crystal	space group	theory	average plasma frequency (r2SCAN) [eV]
rhombohedral Ag2Te5	R-3m	r2SCAN, from the Fermi surface	6.09
rhombohedral SnTe4	R-3m	r2SCAN, from the Fermi surface	2.88
trigonal Sb2Te	P-3m1	r2SCAN, from the Fermi surface	8.97
rhombohedral Sb3Te2	R-3m	r2SCAN, from the Fermi surface	5.18
trigonal SbTe2	P-3m1	r2SCAN, from the Fermi surface	7.33